r2SCAN with HSE06 band edges gives Cu/Ga<sub>2</sub>AsSb (001) (remark: this method failed a lab check: a barrier's change between two contacts on one III–V crystal; this method failed a lab check: a barrier's change between two nitrides or other such compounds on Si or Ge) an electron barrier of 0.16 eV and a hole barrier of 0.25 eV. r2SCAN+rVV10 with HSE06 band edges predicts that Pt(111) on SiO2(001) (α-cristobalite structure) has an electron barrier of 4.14 eV. Experiment gives Pt on SiO2 (amorphous) a Schottky barrier for electrons of 4.4 eV (film).